Simulation summary

[r2SCAN on r2SCAN+rVV10 geometries] glassy AlN, one He atom, most stable location in one simulation box, center-to-nearest-atom distance in undisturbed glass: 2.1 Å, shortest contact: He···Al 2.53 Å (remark: not checked against measurements; a learned potential made the glass; bonds of the glass change): insertion energy (from the gas phase, negative when bound) = 0.45 eV
[HSE06-D3(BJ)//r2SCAN+rVV10] amorphous SiO2 with 4.1 OH/nm², reaction PH3 → PH2* + H* (with the H going to the surface's O, opening one of the surface's Si-O bonds), cell footprint 1.45 nm² (remark: r2SCAN+rVV10 missed its lab check on barriers; one patch of a glass that a learned potential made; the slab has a lower form): energy barrier with respect to the adsorbed state = 2.40 eV, transition-state level, with the zero of energy at the separated reactants = 1.85 eV
[ωB97M-V/C-PCM//B3LYP-D4] Si–Si bond oxidation in SiH2(SiH3)-SiH3 (Si cluster model) by aqueous ClO⁻, 3 extra explicit H2O, [etchant] = 1 M, multistep oxidation pathway (remark: this method missed its lab check): ΔG‡ at 25 °C (maximum rise in G from the reactants or any prior minimum) = 59.1 kJ mol⁻¹, log10 k (Eyring, per bond, k in s⁻¹, 25 °C, 1 M etchant) = 2.4
[r2SCAN meta-GGA] YAu2Si2 (I4/mmm, #139) (remark: not checked against measurements): Y s-orbital share of the PDOS at EF = 2 %, Y-p fraction of the projected DOS at the Fermi energy = 1 %, percentage Y d character of the projected density of states at the Fermi level = 32 %, Si s-orbital share of the PDOS at EF = 4 %, Si-p fraction of the projected DOS at the Fermi energy = 37 %, percentage Si d character of the projected density of states at the Fermi level = 1 %
[RPBE + defect scattering theory] Al3Ti (I4/mmm), Mg on Al's site, the 2b Al site, D022 structure (remark: not checked against measurements): average residual resistivity per at.% over crystal directions, dilute limit = 2.57 μΩ cm per at.%
[harmonic transition-state theory on RPBE//rev-vdW-DF2] H elimination from adsorbed cyclo[CH(CH2CH3)CH2CH2CH2CH2] to adsorbed cyclo[C(CH2CH3)CH2CH2CH2CH2] plus adsorbed H on the Si-terminated NiSi2(111) surface: log10 of the reverse rate coefficient in s⁻¹ per surface site at 300 °C, for unit coverages of the reacting species = -1.5, log10 of the fraction of gas-phase collisions with the surface that lead to reaction at 300 °C = -23.3
[r2SCAN+rVV10] layered hexagonal GaN alloyed with Mg and Ti (25% and 25% of the cation sublattice, respectively), flat layers imposed, fully relaxed, single Ga24Mg12Ti12N48 SQS: Bader charge of Ga (average) = 1.70 e, Bader charge of Mg (average) = 1.71 e, Bader charge of Ti (average) = 2.05 e, Bader charge of N (average) = -1.79 e
[optB88-vdW//rev-vdW-DF2] CH2C(O)O* dissociation into CH2* and CO2* on Cu(111) (remark: not checked against measurements): reaction energy with each species adsorbed separately = 0.58 eV
[r2SCAN-D4/SMD//B3LYP-D4 with no outer waters] aqueous conversion of [Hf(C2H4NO2)2(OH)2(H2O)] (pentagonal bipyramidal, singlet, ligand bound by 2 amine N and 2 carboxyl O) to [Hf(C2H4NO2)(C2H5NO2)(OH)3(H2O)] (capped octahedral, singlet, ligand bound by 1 amine N and 2 carboxyl O, protonated at amine N), balanced by liquid water; ligand, in any protonation state: glycinate (remark: not checked against measurements): Gibbs energy change under standard-state conditions at 25 °C = 11.4 kJ mol⁻¹
[PBEsol on r2SCAN geometries] InSb (F-43m, #216), (111) coherent twin boundary, rotational twin, εxx = εyy = +2% (x, y in the twin plane): change in electron potential energy across the fault in the direction of the cation face = 0.007 eV
[LAK on r2SCAN geometries] amorphous 4:2:3 indium-gallium-zinc oxide, Zn atom (bonded to 4 O; 2.63 Å from the defect) at interstitial H (charge -1; as a hydroxyl; nearest metals Zn at 2.4 Å, Zn at 2.4 Å, Ga at 2.5 Å, Zn at 2.6 Å and Ga at 2.8 Å) (remark: such values missed their lab check; a learned potential made the glass; it may ionize in a larger cell; metals trap two of the electrons, and in HSE06 such forms are almost never as stable as charge +1): C_Q(⁶⁷Zn) = -25.9 MHz
[r2SCAN+rVV10] pseudomorphic Co on Al(100) (remark: this method missed its lab check on wetting; the reference is hcp Co, though this method puts fcc lower): energy per atom to add ML 1, referenced to strain-free bulk metal (negative if wetting) = 0.47 eV, energy change per atom on transferring metal from its unstrained bulk to monolayer 2 = 0.02 eV, energy change per atom on transferring metal from its unstrained bulk to monolayer 3 = -0.09 eV, change in surface energy on adding the first monolayer, relative to the bulk metal = 0.96 J m⁻²
[PBE0-D3(BJ)//ωB97X-D3(BJ)] gas-phase dissociative ionization e⁻ + SiMe(CF3) → Si(CF3) + CH3⁺ + 2 e⁻ (remark: not checked against measurements): 0 K thermochemical threshold energy = 13.18 eV
[GGA-PBEsol] PtSi (Pnma, #62), point defect V_Si (remark: the crystal distorts easily, so it may depend on the cell): relaxation volume in a 192-site supercell = -7.6 Å3, distance from the vacancy to the nearest Pt atom = 2.41 Å
[rev-vdW-DF2//PBE0-D3(BJ)] gas-phase reaction SiH3OCH(CH2N(CH3)2)(CH3) → SiH3OCH(CH2NCH3)(CH3) + CH3 (remark: not checked against measurements): ΔrH(298 K) = 323.1 kJ mol⁻¹
[DFT-LDA] (Zn, Si)-codoped w-AlN with Zn on 16.7% and Si on 16.7% of cation sites, (0001)-oriented film at +2% biaxial strain, single Al32Zn8Si8N48 special quasirandom structure (remark: not checked against measurements): a-axis length = 3.141 Å, c-axis lattice parameter = 4.907 Å
[r2SCAN+rVV10] one Cs atom on free-standing pristine monolayer h-BN, where it lands: QB(Cs) = 0.19 e, Hirshfeld moment on Cs = 0.73 Bohr magnetons, total magnetisation = 1 Bohr magnetons, nearest-neighbor Cs–N distance = 3.69 Å, nearest-neighbor Cs–B distance = 3.71 Å
[ωB97M-V//r2SCAN+rVV10] BF3 on monoclinic HfO2(001) after fluorination to 7.6 bridging F per square nanometre, molecularly adsorbed at 0.95 per nm² (remark: not checked against measurements; one of several forms of this termination; the surface is metastable, as it has a lower form): energy of adsorption, negative when adsorption is favorable = -1.57 eV
[ωB97M-V//ωB97X-D3(BJ)] the gas-phase dissociation LaCl2(OMe)⁺ → LaCl(OMe) + Cl⁺ (remark: not checked against measurements): D(0 K) = 9.00 eV
[HSE06 (relaxed in HSE06)] interstitial hydrogen in low-density amorphous InGaZnO4 (5.24 g/cm³), structure 6, 168 atoms per cell, EF = EC, μ = ½E(H2) (remark: a learned potential made the glass; not checked against measurements; corrected for the glass's own relaxation): lowest defect formation energy over all sites, charge state +1 = -0.82 eV
[r2SCAN+rVV10] N2H4 on an initially clean (100) surface of MgO, molecularly adsorbed at 0.71 per nm²: shortest interfacial N-Mg bond, adsorbate N to substrate Mg = 2.37 Å, maximum change in N–N bond length upon adsorption = 0.006 Å, largest adsorption-induced change in N-H bond length = 0.005 Å
[optB88-vdW//rev-vdW-DF2] the reaction MoO2Br2* + H* → MoO2Br* + HBr* on Mo(110) (remark: this method puts whole depositions too far uphill): reaction energy with each species adsorbed separately = 2.32 eV
[harmonic transition-state theory on RPBE//rev-vdW-DF2] reaction C2* → 2 C* on N-terminated ε-TaN(10-11) (remark: a much lower path may exist): log10 k_fwd (s⁻¹) at 200 °C = -20.8, log10 k_fwd (s⁻¹) at 300 °C = -14.9, log10 k_fwd (s⁻¹) at 400 °C = -10.8, log10 of the reverse rate coefficient in s⁻¹ per surface site at 300 °C, for unit coverages of the reacting species = -6.9
[scalar-relativistic MP2] isolated system of one neutral beryllium atom and one neutral rhenium atom, b = 0 trajectory on the lowest electronic state found, as a function of relative translational energy (remark: not checked against measurements): distance of closest approach at 300 eV = 0.580 Å, distance of closest approach at 1000 eV = 0.3876 Å, distance of closest approach at 3000 eV = 0.2481 Å
[PBEsol ΔSCF on r2SCAN+rVV10 geometries] amorphous Si3N4 with 4.3 NH2 and 4.3 NH per nm², F atom (in F5Mo; bonded to Mo; F-Mo 1.92 Å) of reacted MoF6 (split into F5Mo (on N) and F (on Si)), coverage 0.86 per nm² (remark: its lab check passed, but had no case like this; one small patch, and a learned potential made the glass; the surface is metastable, as it has a lower form; other products may be lower; less sure, as electrons probably drifted into a level that the hole pulls down): EB(F 1s) (adsorbate-free surface E_vac = 0, calibrated to one experimental line) = 687.50 eV
[rev-vdW-DF2] the reaction SiCl3OC(CH3)(CHC(CH3)(O))* → acac* + SiCl3* on Si-terminated CoSi2(111), acac: acetylacetonate (remark: this method missed its lab check; a lower, chelated state may have been missed; DFT didn't follow the whole path): forward activation barrier from the adsorbed reactant = 1.41 eV
[r2SCAN+SOC + a Boltzmann size-effect model] LaPd2Si2 (I4/mmm, #139), monocrystalline, zero surface specularity, mean over crystallographic orientations (remark: not checked against measurements; its bulk resistivity comes from a calculation that missed its lab check): 295 K resistivity of a square nanowire, 5 nm × 5 nm cross-section = 48.1 uOhm cm, 295 K resistivity of a square nanowire, 10 nm × 10 nm cross-section = 34.3 uOhm cm, 295 K resistivity of a square nanowire, 20 nm × 20 nm cross-section = 27.2 uOhm cm, 295 K resistivity of a square nanowire, 50 nm × 50 nm cross-section = 23.1 uOhm cm
[LAK on r2SCAN geometries] a-In-Ga-O (cation ratio In:Ga = 1:1), O atom (bonded to 3 In and 1 Ga; 2.99 Å from the defect) at an O vacancy holding two H (charge 0; as two H on metals; the missing O was bonded to 1 In and 2 Ga; nearest metals Ga at 1.9 Å, Ga at 2.0 Å, In at 2.2 Å, In at 3.2 Å and Ga at 3.2 Å) (remark: such values missed their lab check; a learned potential made the glass): ¹⁷O QCC (C_Q) = 2.58 MHz
[ωB97M-V/SMD//B3LYP-D4] second transition state in the aqueous cleavage of the Si-N bond of Si(NH2)2F-NH2 (a cluster model of silicon nitride) by HF with H3O⁺, 3 further explicit waters, etchant at 1 mol/L, its parts already together, associative path; at this point: Si-O forms: Wiberg bond index (WBI) for the Si-N bond to the departing group = 0.49, q_IAO(central Si) = 1.88 e, intrinsic atomic orbital (IAO) charge of the departing nitrogen = -0.77 e, Wiberg index of the developing Si···O bond = 0.13
[r2SCAN+rVV10] Ru(0001) (clean surface), (cyclopentadienyl)tris(dimethylamido)hafnium adsorbed on a full inhibitor layer of butanethiol (bound by BuSH → C4H9S* + ½ H2; 5.7 per nm²), cell footprint 1.57 nm²: nearest-neighbour distance from the molecule's Hf to inhibitor H = 3.12 Å, height of the precursor's Hf relative to the undisturbed layer's topmost non-H atom = 3.5 Å, net Bader charge on the adsorbed molecule = 0.02 e
[rev-vdW-DF2 on r2SCAN+rVV10 geometries] one Rh atom on a free-standing trigonal-prismatic (1H) MoTe2 monolayer lacking one Te atom in the upper face and the Te atom directly beneath it (remark: not checked against measurements; leaving the opening costs more): out-of-plane migration barrier through the layer, starting at the deepest site = 0.53 eV
[HSE06 on r2SCAN geometries] a-In-Ga-O (cation ratio In:Ga = 3:1), In atom (with a share of the trapped electrons; neighbours O at 2.05, 2.19, 2.28 and 2.57 Å; nearest metal Ga at 2.56 Å; 3.24 Å from the defect) at interstitial H (charge -1; as a hydroxyl; nearest metals In at 2.7 Å, In at 2.7 Å, In at 2.7 Å, Ga at 2.8 Å and In at 3.2 Å) (remark: such values missed their lab check, which had only other elements; a learned potential made the glass; metals trap two of the electrons, and in HSE06 such forms are almost never as stable as charge +1; includes a lasting rearrangement of the glass): quadrupole coupling constant C_Q of ¹¹⁵In = -548 MHz, ηQ = 0.22